Within PBEsol, NaLi3Po4Se4S4 (No. 21) is found to have a density of states within about 0.4 eV of the Fermi energy of 0.230 states/eV per atom and an excess enthalpy over a mechanical mixture of I-4m2 NaPoSeS and I-4m2 LiPoSeS of 0.647 meV per atom.
Within PBEsol, a substitutional Li impurity at the Pd site (next to 2 Mn, 2 Ni and 8 Pd) in MnPd6Ni (No. 123) (1 out of 24) is found to have a density of states within about 0.4 eV of the Fermi energy of 1.270 states/eV per atom, a spin polarisation of the electronic states near the Fermi level of -17.02 %, a net magnetic moment of the simulation cell (spin only) of 23.32 μB and a largest atomic spin magnetic moment of 3.909 μB.
NbCrN (P4/nmm) was studied in AM05, where its density of states within about 0.4 eV of the Fermi energy equals 0.392 states/eV per atom.
Within HSE06, BaCaCu2Si2 (No. 164) (remark: doubtful) is found to have a density of states within about 0.4 eV of the Fermi energy of 0.389 states/eV per atom.
Within PBEsol, a neutral Al vacancy defect in Zr3PdNiCuAl3 (No. 174) (simulation box of 27 atoms) is found to have a density of states within about 0.4 eV of the Fermi energy of 0.714 states/eV per atom.
Within HSEsol, a neutral Nb vacancy defect (site 3 of 3) in TiNb5Mo6 (No. 71) (simulation box of 24 atoms) is found to have a density of states within about 0.4 eV of the Fermi energy of 0.793 states/eV per atom.
La3ScZn4 (No. 123) was studied in LDA, where its density of states within about 0.4 eV of the Fermi energy equals 0.950 states/eV per atom.
A substitutional Au impurity at the Pt site (next to 2 Ga, 8 Pt and 2 Ti) in TiPt6Ga (No. 123) (1 out of 24) was studied in HISS, where its density of states within about 0.4 eV of the Fermi energy equals 0.338 states/eV per atom.
Within SG4, Ru2NiB2 (No. 127) is found to have a density of states within about 0.4 eV of the Fermi energy of 0.650 states/eV per atom.
Within PBEsol, HfCr3Zn2N2 (No. 8) is found to have a density of states within about 0.4 eV of the Fermi energy of 0.656 states/eV per atom, a spin polarisation of the electronic states near the Fermi level of 15.76 %, a largest atomic spin magnetic moment of 1.530 μB and an excess enthalpy over a mechanical mixture of P63/mmc Cr2ZnN and P63/mmc Hf2ZnN of 42.86 meV per atom.
Within vdW-DF, Ca2AgCu3Sn4 (No. 21) is found to have a density of states within about 0.4 eV of the Fermi energy of 0.390 states/eV per atom.
Within PBEsol, a neutral Sc-on-Ag antisite in Sc2Pd2Ag (No. 127) (simulation box of 30 atoms) is found to have a density of states within about 0.4 eV of the Fermi energy of 0.708 states/eV per atom.
Within HISS, TiMoCo6 (No. 123) is found to have a density of states within about 0.4 eV of the Fermi energy of 0.347 states/eV per atom.
Within PBEsol, SrCaPtCuAl4 (No. 6) is found to have a density of states within about 0.4 eV of the Fermi energy of 0.424 states/eV per atom and an excess enthalpy over a mechanical mixture of Amm2 Sr2PtCuAl4 and Amm2 Ca2PtCuAl4 of 8.218 meV per atom.
Within HSEsol+SOC, a substitutional Mg impurity at the Li site in LiRuO3 (No. 167) (1 out of 8) (remark: doubtful: a missing or small moment may come from starting with too little spin, or none) is found to have a density of states within about 0.4 eV of the Fermi energy of 0.253 states/eV per atom.
Within r2SCAN, La2Rh3CuGa4 (No. 115) is found to have a density of states within about 0.4 eV of the Fermi energy of 0.682 states/eV per atom.
Within PBEsol, a substitutional Al impurity at the Cu site in distrontium cuprate (No. 71) (1 out of 5) (remark: doubtful: the average over energy may be far from the value at the Fermi level itself, and can even change the other way) is found to have a density of states within about 0.4 eV of the Fermi energy of 0.142 states/eV per atom.
Within PBEsol, chromium (No. 223) is found to have a density of states within about 0.4 eV of the Fermi energy of 0.809 states/eV per atom.
Within PBEsol, a substitutional Sc impurity at the Ti site in Mg2TiGa (No. 123) (1 out of 8) is found to have a density of states within about 0.4 eV of the Fermi energy of 0.551 states/eV per atom.
A neutral C vacancy defect (site 2 of 2) in Si2CGe (No. 26) (simulation box of 32 atoms) was studied in PBEsol, where its density of states within about 0.4 eV of the Fermi energy equals 0.185 states/eV per atom.
Ag3Cu2Al2 (R3m) was studied in LDA, where its density of states within about 0.4 eV of the Fermi energy equals 0.288 states/eV per atom.
Within PBEsol, Ta3W (No. 123) is found to have a density of states within about 0.4 eV of the Fermi energy of 1.063 states/eV per atom.
Within r2SCAN, a neutral O vacancy (next to 1 Hf and 2 Nb) in HfNb2TiO8 (C2) (36-atom cell) is found to have a density of states within about 0.4 eV of the Fermi energy of 0.296 states/eV per atom, a spin polarisation of the electronic states near the Fermi level of 47.86 %, a net magnetic moment of the simulation cell (spin only) of 4.442 μB and a largest atomic spin magnetic moment of 0.670 μB.
Eu2PBr (No. 166) was studied in PBEsol+SOC, where its density of states within about 0.4 eV of the Fermi energy equals 2.554 states/eV per atom, its largest atomic spin magnetic moment equals 6.514 μB and its max. abs. orbital moment on a single atom equals 0.343 μB.
Sn2Si6C5Ge3 (No. 6) was studied in PBEsol, where its density of states within about 0.4 eV of the Fermi energy equals 0.187 states/eV per atom.
A substitutional Bi impurity at the Al site (site 2 of 3) in orthorhombic MnAl6 (1 out of 24) was studied in PBEsol, where its density of states within about 0.4 eV of the Fermi energy equals 0.363 states/eV per atom.
A substitutional Sb impurity at the P site in LaRhP (No. 109) (1 out of 10) was studied in r2SCAN+SOC, where its density of states within about 0.4 eV of the Fermi energy equals 0.547 states/eV per atom.
Within MS-PBEl, a substitutional Sn impurity at the Nb site in Ti2NbB4 (No. 71) (1 out of 5) is found to have a density of states within about 0.4 eV of the Fermi energy of 0.277 states/eV per atom.
A neutral Cu-on-P antisite (4-fold site) in La3Cu4P4O2 (No. 139) (simulation box of 26 atoms) was studied in r2SCAN, where its density of states within about 0.4 eV of the Fermi energy equals 0.166 states/eV per atom.
Within r2SCAN+SOC, CaYSn2 (P4/mmm) is found to have a density of states within about 0.4 eV of the Fermi energy of 0.548 states/eV per atom.
Within r2SCAN, a substitutional Mo impurity at the Si site in tantalum disilicide (No. 153) (1 out of 18) is found to have a density of states within about 0.4 eV of the Fermi energy of 0.328 states/eV per atom.
Within PBEsol, a substitutional Ga impurity at the In site in La7In (No. 225) (1 out of 4) is found to have a density of states within about 0.4 eV of the Fermi energy of 1.354 states/eV per atom.